DFT results

crystal & space group & method & crystal density [g/cm^3] & energy above the convex hull of competing phases [meV/atom] & cohesive energy (E$_{coh}$) [eV/atom] & DOS(E$_{F}$) [per eV per atom] \\
\hline
Pd7InBi13 & R3 & r2SCAN & 10.89 & 16 & 3.12 & 0.33 \\